Simulation summary

At the BEEF-vdW level, Pd8SbP2 (space group C2/m) (remark: doubtful: it includes the strain energy of another functional's geometry) shows a formation energy of -0.43 eV/atom.
According to LDA, V2Ni5Pd5 (space group Pmmm) (remark: doubtful: it includes the strain energy of another functional's geometry) has a formation energy of -0.15 eV/atom.